Computed values

Calculations on the initial uptake of Si2Cl6 after the inhibitor (dimethylamino)trimethylsilane (100 Pa; a full layer wherever it stays) on Si(100)-(2×1), with one H on each dimer atom versus methylated amorphous SiO2 (a model of SiOCH), with 2.8 Si-CH3 and 1.4 OH per nm² (precursor supplied at 10 Pa) with transition-state theory on r²SCAN+rVV10 (no better than guessing on published processes) (remark: this method missed its lab check on sticking probabilities; first steps on ideal surfaces, not a film's selectivity; one patch of a glass that a learned potential made; the limits are for a further step that takes 1 s or no time; the slab may have a lower form; this approach missed its lab check on selectivity; uptake on SiOCH may be too low) yield a lower bound on log10 of the ratio of the uptake rate on H-terminated Si to that on SiOCH at 250 °C of -4.1, a lower bound on log10 of the ratio of the uptake rate on H-terminated Si to that on SiOCH at 400 °C of -3.0, a lower bound on log10 of the ratio of the uptake rate on H-terminated Si to that on SiOCH at 550 °C of -2.2, an upper bound on log10 of the ratio of the uptake rate on H-terminated Si to that on SiOCH at 250 °C of -1.0, an upper bound on log10 of the ratio of the uptake rate on H-terminated Si to that on SiOCH at 400 °C of -0.5 and an upper bound on log10 of the ratio of the uptake rate on H-terminated Si to that on SiOCH at 550 °C of -0.2.